Calculated properties

[r²SCAN] tetragonal CuMg3Sc4 (110) (No. 123), 6.9 Å thin film: D(E) averaged from about 0.2 eV below to about 0.2 eV above E_F = 1.238 states/eV per atom
[r²SCAN] cubic Ge4SiTa3 (No. 215): average volume per atom = 24.1 Å³/atom
[LDA] AuBaGa2, (11-20) surface slab, film thickness ~9 Å, plane indexed on the ordered lattice: vacuum work function = 2.95 eV
[SG4] monoclinic Bi3K6Na6Sb (No. 8) (remark: doubtful: it includes the strain energy of another functional's geometry): ΔH_mix relative to K3Na3Bi2 (P3m1) and K3Na3Sb2 (P3m1) = 1.562 meV atom⁻¹
[r²SCAN+SOC] LaRu2Ga3 (P6/mmm), Zn substituting for Ga, 1 in 18 (remark: doubtful: it includes the strain energy of another functional's geometry): ΔE_sub = 0.46 eV
[HSE] orthorhombic indium arsenate (No. 63), Pb_In, 1-in-8 replacement: ΔE_sub = 2.75 eV
[PET-OMat-S (machine-learned potential)] monoclinic CoIr2Ru (No. 8): lowest optical-branch frequency at the BZ center (negative for an imaginary mode) = 100.9 1/cm
[HSE12s] hexagonal MoN2V (No. 187): calculated E_gap = 0.00 eV